Calculated properties

* low-density amorphous InGaZnO4 (5.24 g/cm³), Ga atom (bonded to 4 O; 3.85 Å from the defect) at an O vacancy holding one H (charge +1; as H on metal; the missing O was bonded to 2 Ga and 2 Zn; nearest metals Ga at 1.8 Å, Ga at 1.9 Å, Zn at 2.6 Å, Zn at 3.3 Å and Zn at 3.6 Å): DFT (r2SCAN) (remark: such values missed their lab check; a learned potential made the glass) quadrupole coupling C_Q of ⁷¹Ga 16.4 MHz, field-gradient asymmetry η 0.43
* glassy Ga2O3, Ga atom (bonded to 5 O; 3.96 Å from the defect) at an O vacancy (charge 0; the missing O was bonded to 3 Ga; nearest metals Ga at 1.4 Å, Ga at 1.5 Å, Ga at 2.3 Å, Ga at 3.2 Å and Ga at 3.6 Å): HSE06 on r2SCAN geometries (remark: such values missed their lab check; a learned potential made the glass) quadrupole coupling C_Q of ⁷¹Ga 26.7 MHz
* amorphous InGaZnO_x (In/Ga/Zn molar ratio 2/1/1), Ga atom (bonded to 4 O; 3.71 Å from the defect) at an O vacancy holding one H (charge +1; as H on metal; the missing O was bonded to 1 In, 1 Ga and 1 Zn; nearest metals Ga at 1.8 Å, In at 2.3 Å, Zn at 2.6 Å, Ga at 3.3 Å and Zn at 3.5 Å): LAK on r2SCAN geometries (remark: such values missed their lab check; a learned potential made the glass; the sign means little, as η is near 1) quadrupole coupling C_Q of ⁷¹Ga 12.8 MHz
* amorphous oxide of In and Ga in the atomic ratio 1:1, Ga atom (with a share of the trapped electrons; neighbours O at 1.92, 1.99, 2.06 and 2.16 Å; nearest metal Ga at 2.56 Å; 1.7 Å from the defect) at an O vacancy (charge 0; the missing O was bonded to 1 In and 2 Ga; nearest metals Ga at 1.7 Å, Ga at 1.7 Å, In at 2.5 Å, In at 2.9 Å and Ga at 3.2 Å): LAK on r2SCAN geometries (remark: such values missed their lab check; a learned potential made the glass) quadrupole coupling C_Q of ⁷¹Ga -19.7 MHz, field-gradient asymmetry η 0.47
* amorphous oxide of In and Ga in the atomic ratio 3:1, Ga atom (bonded to 4 O; 2.39 Å from the defect) at interstitial H (charge -1; as H on metal; nearest metals In at 1.8 Å, In at 2.0 Å, Ga at 2.4 Å, In at 2.9 Å and In at 3.5 Å): LAK on r2SCAN geometries (remark: such values missed their lab check; a learned potential made the glass; usually not the lowest form at this charge; includes a lasting rearrangement of the glass) quadrupole coupling C_Q of ⁷¹Ga -13.3 MHz
* amorphous In-Ga oxide (In:Ga = 1:2), Ga atom (bonded to 4 O at 1.82 to 1.87 Å) (the lower in coupling of 2 such), defect-free, quenched sample 2: LAK on r2SCAN geometries (remark: such values missed their lab check; a learned potential made the glass; the sign means little, as η is near 1) quadrupole coupling C_Q of ⁷¹Ga -18.0 MHz
* amorphous InGaZnO_x (In/Ga/Zn molar ratio 2/1/2), Ga atom (bonded to 5 O; 3.26 Å from the defect) at interstitial H (charge +1; as a hydroxyl; nearest metals Ga at 2.3 Å, Ga at 2.5 Å, Zn at 2.7 Å, Ga at 3.3 Å and In at 3.3 Å): HSE06 on r2SCAN geometries (remark: such values missed their lab check; a learned potential made the glass; includes a lasting rearrangement of the glass) quadrupole coupling C_Q of ⁷¹Ga 26.0 MHz
* amorphous InGaZnO_x (In/Ga/Zn molar ratio 1/3/2), Ga atom (bonded to 4 O at 1.81 to 1.86 Å), defect-free, melt-quenched sample 4: HSE06 on r2SCAN geometries (remark: such values missed their lab check; a learned potential made the glass) quadrupole coupling C_Q of ⁷¹Ga 16.7 MHz
* amorphous InGaZnO_x (In/Ga/Zn molar ratio 3/1/2), Ga atom (bonded to 4 O; 3.20 Å from the defect) at interstitial H (charge -1; as H on metal; nearest metals Zn at 1.7 Å, Ga at 1.8 Å, In at 2.6 Å, Ga at 3.2 Å and Zn at 3.2 Å): DFT (r2SCAN) (remark: such values missed their lab check; a learned potential made the glass; usually not the lowest form at this charge; the sign means little, as η is near 1) quadrupole coupling C_Q of ⁷¹Ga 7.6 MHz, field-gradient asymmetry η 0.96
* amorphous InGaZnO_x (In/Ga/Zn molar ratio 2/2/1), Ga atom (bonded to 4 O; 3.11 Å from the defect) at interstitial H (charge -1; as H on metal; nearest metals Zn at 1.8 Å, In at 1.8 Å, Ga at 2.5 Å, Ga at 3.1 Å and In at 3.2 Å): LAK on r2SCAN geometries (remark: such values missed their lab check; a learned potential made the glass; usually not the lowest form at this charge) quadrupole coupling C_Q of ⁷¹Ga 27.0 MHz
* amorphous InGaZnO_x (In/Ga/Zn molar ratio 1/4/1), Ga atom (neighbours O at 1.81, 1.81 and 1.90 Å; H at 1.59 Å; nearest metal Zn at 3.11 Å; 1.59 Å from the defect) at an O vacancy holding one H (charge +1; as H on metal; the missing O was bonded to 3 Ga; nearest metals Ga at 1.8 Å, Ga at 2.0 Å, Ga at 2.1 Å, Ga at 2.8 Å and Ga at 3.4 Å): DFT (r2SCAN) (remark: such values missed their lab check; a learned potential made the glass) quadrupole coupling C_Q of ⁷¹Ga 19.7 MHz, field-gradient asymmetry η 0.31
* amorphous oxide of Ga and Zn in the atomic ratio 5:1, Ga atom (bonded to 5 O; 3.97 Å from the defect) at interstitial H (charge +1; as a hydroxyl; nearest metals Zn at 2.4 Å, Ga at 2.6 Å, Ga at 2.6 Å, Zn at 2.8 Å and Zn at 2.8 Å): HSE06 on r2SCAN geometries (remark: such values missed their lab check; a learned potential made the glass) quadrupole coupling C_Q of ⁷¹Ga 24.0 MHz
* amorphous oxide of Ga and Zn in the atomic ratio 1:2, Ga atom (bonded to 5 O; 3.80 Å from the defect) at an O vacancy holding two H (charge +2; as one H on metal and a hydroxyl; the missing O was bonded to 2 Ga and 1 Zn; nearest metals Ga at 1.8 Å, Ga at 1.9 Å, Zn at 2.3 Å, Zn at 2.7 Å and Zn at 3.6 Å): HSE06 on r2SCAN geometries (remark: such values missed their lab check; a learned potential made the glass) quadrupole coupling C_Q of ⁷¹Ga 36.9 MHz
* amorphous In-Ga-Zn oxide (In:Ga:Zn = 2:3:1), Ga atom (bonded to 5 O; 3.07 Å from the defect) at interstitial H (charge -1; as H on metal; nearest metals Ga at 1.5 Å, Ga at 1.9 Å, Ga at 3.1 Å, Ga at 3.6 Å and In at 3.8 Å): LAK on r2SCAN geometries (remark: such values missed their lab check; a learned potential made the glass; usually not the lowest form at this charge; includes a lasting rearrangement of the glass) quadrupole coupling C_Q of ⁷¹Ga 19.9 MHz
* amorphous InGaZnO_x (In/Ga/Zn molar ratio 4/1/1), Ga atom (neighbours O at 1.87, 1.90 and 2.00 Å; H at 1.58 Å; nearest metal In at 3.05 Å; 1.58 Å from the defect) at an O vacancy holding one H (charge +1; as H on metal; the missing O was bonded to 1 In and 2 Ga; nearest metals Ga at 1.8 Å, In at 2.3 Å, Ga at 2.7 Å, In at 3.6 Å and In at 3.6 Å): DFT (r2SCAN) (remark: such values missed their lab check; a learned potential made the glass) quadrupole coupling C_Q of ⁷¹Ga 29.0 MHz, field-gradient asymmetry η 0.41
* amorphous oxide of Ga and Zn in the atomic ratio 2:1, Ga atom (bonded to 4 O at 1.83 to 1.92 Å) (the lower in coupling of 2 such), defect-free, melt-quenched sample 1: LAK on r2SCAN geometries (remark: such values missed their lab check; a learned potential made the glass) quadrupole coupling C_Q of ⁷¹Ga 14.2 MHz
* amorphous In-Ga-Zn oxide (In:Ga:Zn = 1:2:1), Ga atom (bonded to 5 O at 1.87 to 1.98 Å), defect-free, quenched sample 4: r2SCAN with semicore states (remark: such values missed their lab check; a learned potential made the glass) quadrupole coupling C_Q of ⁷¹Ga 16.4 MHz
* amorphous InGaZnO_x (In/Ga/Zn molar ratio 1/1/2), Ga atom (bonded to 4 O; 3.47 Å from the defect) at interstitial H (charge +1; as a hydroxyl; nearest metals Zn at 2.6 Å, In at 2.6 Å, In at 2.8 Å, Zn at 2.8 Å and Ga at 3.0 Å): DFT (r2SCAN) (remark: such values missed their lab check; a learned potential made the glass; the sign means little, as η is near 1) quadrupole coupling C_Q of ⁷¹Ga -14.7 MHz, field-gradient asymmetry η 0.90
* amorphous InGaZnO_x (In/Ga/Zn molar ratio 1/3/6), Ga atom (bonded to 4 O; 3.77 Å from the defect) at an O vacancy holding one H (charge -1; as H on metal; the missing O was bonded to 1 Ga and 2 Zn; nearest metals Ga at 1.5 Å, Zn at 1.7 Å, Zn at 1.8 Å, Zn at 2.7 Å and Ga at 3.3 Å): LAK on r2SCAN geometries (remark: such values missed their lab check; a learned potential made the glass; metals trap two of the electrons, and in HSE06 such forms are almost never as stable as charge +1) quadrupole coupling C_Q of ⁷¹Ga -18.3 MHz
* amorphous Ga-Zn oxide (Ga:Zn = 1:1), Ga atom (bonded to 4 O; 3.54 Å from the defect) at interstitial H (charge +1; as a hydroxyl; nearest metals Ga at 2.4 Å, Ga at 2.5 Å, Ga at 2.5 Å, Zn at 2.6 Å and Zn at 2.7 Å): DFT (r2SCAN) (remark: such values missed their lab check; a learned potential made the glass) quadrupole coupling C_Q of ⁷¹Ga -11.2 MHz, field-gradient asymmetry η 0.89
* amorphous In-Ga-Zn oxide (In:Ga:Zn = 4:2:3), Ga atom (bonded to 5 O; 3.56 Å from the defect) at an O vacancy holding one H (charge +1; as H on metal; the missing O was bonded to 1 In, 1 Ga and 1 Zn; nearest metals Ga at 1.9 Å, Zn at 2.3 Å, In at 2.6 Å, Zn at 3.0 Å and In at 3.5 Å): HSE06 on r2SCAN geometries (remark: such values missed their lab check; a learned potential made the glass) quadrupole coupling C_Q of ⁷¹Ga 19.7 MHz
* amorphous InGaZnO_x (In/Ga/Zn molar ratio 2/1/3), Ga atom (bonded to 4 O at 1.82 to 1.90 Å), defect-free, melt-quenched sample 2: LAK on r2SCAN geometries (remark: such values missed their lab check; a learned potential made the glass) quadrupole coupling C_Q of ⁷¹Ga 18.6 MHz